First-principles data

Crystal, Space group, System, Theory, Density-of-states mass of the electrons in HSE06 [mₑ]
Ga₇Hg₄InO₁₆, C2/m, -, "HSE06 with spin-orbit coupling where it matters, at 300 K", 0.21
InMg₂NS₄Zn₂, Pca2₁, carriers: electrons, "HSE06 with spin-orbit coupling where it matters, at 300 K", 0.36
GaIn₃N₄, I-42m, -, "HSE06 with spin-orbit coupling where it matters, at 300 K", 0.09